Calculated properties

compound	symmetry	functional	result
Ag$_{2}$Be$_{2}$F$_{7}$	C2/m	r²SCAN shifted to the HSE06 gap	index of refraction at 589 nm 1.13
Ce$_{2}$O$_{2}$IBr	P4mm	r²SCAN+U shifted to the HSE06 gap	RI at 589 nm (polarization ⊥ c) 2.02; refractive index at 589 nm for light polarized along c 1.94